Q: What does r2SCAN meta-GGA give for ScZrCu$_{4}$Al$_{2}$ (P4/mmm, #123) (remark: metallic, and in good metals electrons carry most of the heat)?
A: The B/G ratio is 2.19, the longitudinal elastic wave velocity (v$_{l}$) is 5.78 km s⁻¹, the shear-wave speed c$_{s}$ is 3.08 km s⁻¹, the mean sound velocity v$_{m}$ is 3.44 km s⁻¹, the Debye temp. is 418 K and the minimum lattice thermal conductivity is 1.1 W/m-K.